Formula	Symmetry	Theory	Remark	Result
NbMnPd6	P4/mmm	r²SCAN	-	weighted surface energy γ̄ (Wulff shape) 1.703 J/m²; Wulff shape flatness 1.19; crystal elongation from the Wulff construction 1; equilibrium morphology sphericity 0.94; formation energy at a particle size of 5 nm -0.195 eV/atom
Ge1 Pt1 Sc1	Pnma	r²SCAN	-	weighted surface energy γ̄ (Wulff shape) 1.45 J/m²; area fraction of the dominant facet family in the Wulff shape 35 %; Wulff shape flatness 1.18; crystal elongation from the Wulff construction 1; equilibrium morphology sphericity 0.95; formation energy at a particle size of 5 nm -0.950 eV/atom
ordered Sn0.5Si0.5O2	Cmcm	r²SCAN	with most of the surface rearranged	weighted surface energy γ̄ (Wulff shape) 1.14 J/m²; area fraction of the dominant facet family in the Wulff shape 32 %; Wulff shape flatness 1.08; crystal elongation from the Wulff construction 1.38; equilibrium morphology sphericity 0.924; formation energy at a particle size of 5 nm -2.219 eV/atom
Na1 Te6 Zr3	P-31m	optB86b-vdW	-	weighted surface energy γ̄ (Wulff shape) 0.40 J/m²; area fraction of the dominant facet family in the Wulff shape 35 %; Wulff shape flatness 1.86; crystal elongation from the Wulff construction 1; equilibrium morphology sphericity 0.85; formation energy at a particle size of 5 nm -0.808 eV/atom